Simulation summary

| compound | system | method | remark | maximum depth d$_{max}$ of Xe below the topmost host atom (negative above it) [Å] | minimum projectile–Cl separation during the impact [Å] | minimum projectile–Si separation during the impact [Å] | max. recoil energy (target Si atoms) [eV] | max. recoil energy (target Cl atoms) [eV] |
|---|---|---|---|---|---|---|---|---|
| (100)-oriented Si slab with a 2×1 reconstruction and every dimer atom singly terminated by Cl | one impact of a neutral 25 eV Xe atom, incident along the surface normal, aim point 0.1 Å from the topmost Si, trajectory 0.75 Å from Cl (1.9 Å above the top) and 0.10 Å from a top Si, T = 0 K | r²SCAN molecular dynamics | one trajectory, not a mean | -0.10 | 2.14 | 2.46 | 1.64 | 11.66 |